Calculated properties

Calculations on a surface Zr atom (bonded to 6 O, and to Cl of the adsorbate; 1.1 Å below the adsorbate-free surface's top heavy atom; one of 2 alike) beside intact adsorbed SiHCl3 on clean m-ZrO2(-111) (adsorbed at an areal density of 0.75/nm²) with HSE06 ΔSCF on r2SCAN+rVV10 geometries (remark: its lab check passed, but had no case like this; its calibration, in a metal, may not carry over; at best metastable, as a reacted form is lower; less sure for a transition metal in a compound) yield a Zr 3d5/2 core-level binding energy (CLBE, from the surface's pre-adsorption vacuum level, aligned to one measured peak) of 186.88 eV.